Computed values

1. biaxially strained (+3.0%) clean Si(001)-(2×1), neutral S atom on Si's site, surface cell area 2.51 nm²: r2SCAN+rVV10 (remark: a bare dimer is flat rather than buckled in some state; includes a rearrangement of the surface; on this stretched face a flat dimer may be lower; the reference's carrier lies at the surface, so it depends on that one's depth) d$_{mean}$ of the S–host bonds, S in the 2nd atomic layer 2.36 Å, mean S–host bond length in the third atomic layer (between the dimer rows) 2.37 Å, mean S–host bond distance at a fourth-layer site beneath a dimer row 2.24 Å